At the LAK on r2SCAN geometries level, an O atom (bonded to 1 In and 3 Zn; 3.24 Å from the defect) at an O vacancy (charge 0; the missing O was bonded to 2 Ga and 1 Zn; nearest metals Zn at 1.6 Å, Ga at 1.8 Å, Ga at 1.8 Å, Zn at 3.2 Å and In at 3.4 Å) in amorphous InGaZnO4 (cooled at 270 K/ps) (remark: such values missed their lab check; a learned potential made the glass) shows a ¹⁷O quadrupolar coupling constant C_Q of 1.47 MHz.